Calculated properties

Task: estimate the DFT (r2SCAN) result for the BaPdSn$_3$ (1 1 2) surface in I4mm.
Answer: surface formation energy 0.63 J/m²

Task: estimate the r2SCAN+rVV10 result for the (10-13) surface of wurtzite InP in P63mc.
Answer: surface formation energy 0.93 J/m²
In the lab, InP (F-43m) shows a surface energy of 0.86 J/m² (single crystal, (110) face, indentation bend fracture).

Q: What does DFT (r2SCAN) give for MnCo$_3$Al$_2$ in P4/mmm?
A: The volumetric mass density is 6.90 g/cc, the formation energy with respect to competing phases is 29 meV per atom, the E$_{coh}$ per atom is 4.48 eV/atom and the Fermi-level density of states is 0.34 per eV per atom.

Q: What does DFT (r2SCAN) give for the (111) surface of Ru2FeSn in Fm-3m?
A: The surface formation energy is 2.34 J/m².

Q: What does DFT (r2SCAN) give for Fe$_3$Ni$_{13}$ in Im$\bar{3}$m (elements: metals)?
A: The E$_{form}$ of the lowest-energy stoichiometric antisite pair is -0.04 eV.

Task: estimate the hybrid DFT (HSE06) result for ZnPSeS$_2$ in C2/m.
Answer: calculated E$_g$ 2.75 eV

Q: What does r2SCAN+rVV10 give for Y3AlO6 in Cmc21?
A: The electron density-of-states effective mass is 0.83 m_e, the hole density-of-states effective mass is 3.73 m_e, the closest approach in energy of the next band to the lowest conduction band in the vicinity of the CBM is 0.32 eV, the smallest principal value of the conduction-band effective mass tensor is 0.59 m_e, the electron effective mass in the heaviest direction is 1.66 m_e and the energy of the lowest opposite-spin conduction state above the conduction band minimum is 0.00 eV.

Q: What does DFT (r2SCAN) give for Fe$_3$GaAl$_2$ in P4/mmm?
A: The total magnetic moment per atom is 0.00 μB per atom.

Q: What does the study of adsorption in HSE06+D4 (starting from r2SCAN's structures) give for the (100) surface of Ca4As2S in I-42d (remark: at this coverage)?
A: The H adsorption energy (HSE06+D4) is 0.52 eV.

Task: estimate the r2SCAN+rVV10 result for La$_6$Ge$_2$AsTe$_3$ in C2/m.
Answer: total magnetic moment per atom 0.00 μB per atom

Q: What does harmonic phonons (r2SCAN, with PBEsol+U's Born charges) give for SrFeIrO$_6$ in P312?
A: The min. optical phonon freq. at Γ (DFT-r2SCAN, neg. if imag.) is 120 1/cm, the highest q = 0 phonon frequency from the analytic part of the r2SCAN dynamical matrix is 687 1/cm, the lowest wavenumber of the cell-doubling phonons calculated with r2SCAN (negative if imaginary) is 45 1/cm, the r2SCAN most negative phonon frequency (0 if no imaginary modes) is 0 1/cm, the phonon cutoff frequency from r2SCAN is 687 1/cm and the mean vibrational frequency from the r²SCAN functional is 366 1/cm.

Task: estimate the hybrid DFT (HSE06) result for BaSnS$_3$ in Pnma.
Answer: mean atomic volume 24.7 Å³/atom